DFT results

La10Ge3Te3 (space group P-62m) was studied in DFT-r2SCAN, where its formation enthalpy equals -1.1 eV per atom.

RuNiLi4O6 (space group C2) was studied in r2SCAN+U, where its electron density-of-states effective mass equals 13 m0, its conduction band effective density of states N_c at 300 K equals 1.2e+21 cm^-3, its energy of the next same-spin conduction band above the lowest conduction band equals 0.45 eV, its effective hole mass equals 6.3 m0, its valence band DOS mass equals 8.8 m0 and its VB effective density of states at 300 K equals 6.5e+20 cm^-3.

ZnHf2Ge4 (space group Cmcm) was studied in DFT-r2SCAN, where its imaginary part of the dielectric constant due to interband transitions at 3 eV equals 21 and its imaginary part of the dielectric constant due to interband transitions at 5 eV equals 14.

Within r2SCAN+rVV10, GaTl3Na2Br6 (space group C2/m) is found to have an electron density-of-states effective mass of 0.66 m0, a conduction band effective density of states N_c at 300 K of 1.3e+19 cm^-3, an energy separation between the two lowest conduction bands of 0.26 eV, an effective hole mass of 0.56 m0, a valence band DOS mass of 1.1 m0 and a VB effective density of states at 300 K of 3e+19 cm^-3.

Within r2SCAN+rVV10, GaAtCl (space group C2/m) is found to have a Bader partial charge averaged over Ga sites of 0.82 e, a Bader partial charge averaged over At sites of -0.22 e and a Bader partial charge averaged over Cl sites of -0.61 e.

Within DFT-r2SCAN, AuPt2Ba2 (space group C2/c) is found to have a mean Ba Bader volume of 25.1 Å3, a mean Pt Bader volume of 26.2 Å3 and a mean Au Bader volume of 27.4 Å3.

Within r2SCAN+rVV10, C11H18N6 (space group P-1) is found to have a mean C Bader volume of 7.2 Å3, a mean H Bader volume of 6.4 Å3 and a mean N Bader volume of 13.1 Å3.

Ca3Sr2Si7 (space group P-62m) was studied in DFT-r2SCAN, where its Bader partial charge averaged over Sr sites equals 1.33 e, its Bader partial charge averaged over Ca sites equals 1.33 e and its Bader partial charge averaged over Si sites equals -0.95 e.